Computed values

## loss of one H atom from adsorbed CH3CHO to the Co/Si-terminated CoSi2(110) surface, leaving CH3CO* and H*
harmonic transition-state theory on r2SCAN+rVV10//rev-vdW-DF2 results
remark: the same calculation in rev-vdW-DF2 missed its lab check on barriers
log10 of the forward rate coefficient in s⁻¹ at 200 °C: 6.9
log10 of the forward rate coefficient in s⁻¹ at 300 °C: 8.0
log10 of the forward rate coefficient in s⁻¹ at 400 °C: 8.8
lg(k_rev/s⁻¹) at 300 °C, site-normalised, unit coverages: 9.0
log10 γ at 300 °C, γ = reaction probability per gas-surface collision: 0.0

## elementary step Al(CH3)2Cl* + TiBr4* → Al(CH3)2BrCl* + TiBr3* on the Al-terminated (110) surface of γ-TiAl
harmonic transition-state theory on optB88-vdW//rev-vdW-DF2 results
remark: the same calculation in rev-vdW-DF2 missed its lab check on barriers; the program warned about an electronic state; close to its periodic image, so may depend on the cell's size; only an estimate, as no saddle converged; further bonds break past the saddle
log10 k_fwd (s⁻¹ per site, unit coverages) at 200 °C: 0.7
log10 k_fwd (s⁻¹ per site, unit coverages) at 300 °C: 2.6
log10 k_fwd (s⁻¹ per site, unit coverages) at 400 °C: 4.0
lg(k_rev/s⁻¹) at 300 °C, site-normalised, unit coverages: 3.4